Computed values

TaNbO5(010) (Cm, No. 8), 3.9 Å thin film
functional: PBE0@PBE
computed direct band gap: 5.449 eV